We ran r2SCAN+rVV10 on Na4HgI4 (I4/m) and found that its computed minimum direct band gap is 4.09 eV and its computed band-gap energy (incl. SOC) is 3.69 eV. When Li3CeSc2Te6 (C2/m, no. 12) is calculated with r2SCAN+rVV10, the DOS-weighted average of E − E_VBM over occupied Te 5s states is -11.00 eV, the number of 5p electrons per tellurium atom in filled states is 4.8 and the DOS-weighted average of E − E_VBM over occupied Te 5p states is -2.60 eV.